Calculated properties

Crystal, Space group, Theory, Remark, net spin moment [μB per atom]
Rh2Ca2Li, "Immm, No. 71", DFT-r2SCAN, -, 0.0
Mn2Pb2O7, "Fd-3m, No. 227", DFT-r2SCAN, -, 0.4
MoO3 (molybdenum trioxide), "P21212, No. 18", DFT-r2SCAN, -, 0.0
Ir2Sr3O9, "R-3, No. 148", DFT-r2SCAN, -, 0.0
PtNi2Se4, "R-3m, No. 166", DFT-r2SCAN, -, 0.0
Cu6TeS2, P1, r²SCAN+rVV10, -, 0.0
RuSnBi12Y2O24, "R-3, No. 148", DFT-r2SCAN, -, 0.0
PbZn2Re2TeO14, P-31c, r²SCAN+rVV10, -, 0.0
GaCaBaSbO6, "R3, No. 146", r²SCAN+rVV10, -, 0.0
CdInAlGeP4, Pc, DFT-HSE06, -, 0.0
Ba4Al6O14, "R3m, No. 160", DFT-r2SCAN, -, 0.0
Cu2ZnSiS4 (copper zinc silicon sulfide), "Cmcm, No. 63", DFT-r2SCAN, -, 0.0
TeO3 (tellurium trioxide), "Cmcm, No. 63", DFT-HSE06, -, 0.0
PbCu4Au3O12, Im-3, r²SCAN+U, -, 0.0
PtNiCs4As4, "Amm2, No. 38", DFT-r2SCAN, -, 0.0
SnTiF8, "P21, No. 4", r²SCAN+U+rVV10, -, 0.0
InNi2Sb, "Pmma, No. 51", r²SCAN+rVV10, -, 0.0
Mg15OsBr6Cl26, R-3m, r²SCAN+rVV10, -, 0.0
La2KTe3, "P-3m1, No. 164", DFT-r2SCAN, -, 0.0
Pt2La2O7, "Fd-3m, No. 227", DFT-r2SCAN, -, 0.0
In2MgSiAs4, "I-42m, No. 121", DFT-r2SCAN, -, 0.0
BeCo47Si23B, "Pm, No. 6", DFT-r2SCAN, the magnetic order is undecided, 0.5
PtBeMgO4, "Pnma, No. 62", DFT-r2SCAN, -, 0.0
Bi13O20, "P23, No. 195", DFT-HSE06, -, 0.0